- tetragonal GaFeK₂Te₄ in I-42m: r2SCAN+rVV10 largest atom-resolved magnetic moment 3.63 μB, saturation magnetic polarisation J_s 0.00 T, energy gain of the FM state over the most stable alternative spin configuration -40 meV per magnetic atom
- CsBiF6 in R-3: DD-r2SCANH with spin-orbit coupling theoretical E_gap 8.36 eV
- trigonal Pt₂SrBaP₂ in P-3m1, wavelength: 544, thickness: 10: r2SCAN+rVV10 color coordinate b* 8, C* (CIE L*C*h) 8, α_sol (flat surface) 47 %, visible light transmittance of a 10 nm thick film 54 %, width of the hyperbolic energy window 0.54 eV
- rhombohedral potassium fluoroboratoberyllate (KBe₂(BO₃)F₂) in R32: r²SCAN E_form -3.04 eV atom⁻¹
- Ge3SeS2 in Pnma: r²SCAN E_form -0.24 eV atom⁻¹
- cubic PbBa₂SbO₆ in Fm-3m: r²SCAN density 7.49 g/cm³, energy relative to the most stable decomposition products 0 meV atom⁻¹, cohesive energy 4.81 eV atom⁻¹, DOS at the Fermi level 0.10 per eV per atom
- tetragonal sulfur diiodide (SI₂) in P4₂nm: r²SCAN E_form 0.11 eV atom⁻¹
- rhombohedral GaRu₃Y₂ in R-3m: r²SCAN density 8.51 g/cm³, cohesive energy 5.45 eV atom⁻¹, DOS at the Fermi level 0.596 per eV per atom
- rhombohedral BaCsF₃ in R3c: r2SCAN, of the electrons alone, at long wavelengths refraction index 1.472, n_max − n_min 0.008
- tetragonal AgLuSe₂ in I4₁md: HSE06 theoretical E_gap 1.43 eV
- monoclinic NaRbBr₆ in P2/m: r²SCAN V/N 35.1 Å³/atom
- rhombohedral CuPd₂Li in R-3m: PBEsol density 8.83 g/cm³, DOS at the Fermi level 0.42 per eV per atom